model SiOCH: methylated a-SiO2, 2.8 Si-CH3 nm⁻², 1.4 OH nm⁻², reaction Ru(dmbd)(CO)3 → Ru(dmbd)(CO)2* + CO (Ru(dmbd)(CO)3 = tricarbonyl(2,3-dimethylbutadiene)ruthenium) at a full inhibitor layer of acetic acid (bound by AcOH + OH* → C2H3O2* + H2O; 0.7 per nm²), 1.45 nm² cell, gas at 10 Pa
functional: transition-state theory on ωB97M-V//r2SCAN+rVV10
remark: not checked against measurements; an unconfirmed saddle; one patch of a glass that a learned potential made; the slab may have a lower form; with estimated vibrations
log10(r_net / s⁻¹) per site at 150 °C, competing reactions neglected: -12.3
log10(r_net / s⁻¹) per site at 250 °C, competing reactions neglected: -10.3
log10(r_net / s⁻¹) per site at 350 °C, competing reactions neglected: -8.9

amorphous HfO2 surface with an OH density of 6.7 nm⁻², reaction O-H* + Hf(NMe2)4 → O-Hf(NMe2)3* + HNMe2 (Hf(NMe2)4 = tetrakis(dimethylamido)hafnium) at a full inhibitor layer of ethanethiol (bound by EtSH + OH* → C2H5S* + H2O; 3.3 per nm²), 1.19 nm² cell, gas at 10 Pa
functional: transition-state theory on rev-vdW-DF2//r2SCAN+rVV10
remark: not checked against measurements; from a constrained structure, not a true saddle; one patch of a glass that a learned potential made; with estimated vibrations
log10(r_net / s⁻¹) per site at 150 °C, competing reactions neglected: -12.5
log10(r_net / s⁻¹) per site at 250 °C, competing reactions neglected: -11.1
log10(r_net / s⁻¹) per site at 350 °C, competing reactions neglected: -10.2